Task: estimate the DFT (PBE) result for RuCo3 (Cmc21).
Answer: magnetization M 1.0 Bohr magnetons per atom

Task: estimate the DFT (PBEsol) result for SiGe (I-4m2) (under uniaxial strain of +2% in the [110] direction).
Answer: minimum optical phonon frequency ω_min at the Γ point (imaginary modes negative) 78.14 cm^-1

Task: estimate the DFT (PBE) result for orthorhombic MgGeN2 (Pna21) ((001) in-plane biaxial strain of -2.25%).
Answer: harmonic average of the effective mass of holes over crystal directions 0.639 m_e, energy difference ΔE with respect to the unstrained lattice 13.34 meV per atom and average in-plane stress (tensile positive) -7.995 GPa

Task: estimate the DFT (r2SCAN) result for SnSi2 (I4/mmm).
Answer: density of states within about 0.2 eV of the Fermi energy 0.450 states/eV per atom, mean Fermi velocity ⟨vF⟩ 12.37 10⁵ m/s and relative total energy (I41/amd phase taken as zero) 184.4 meV per atom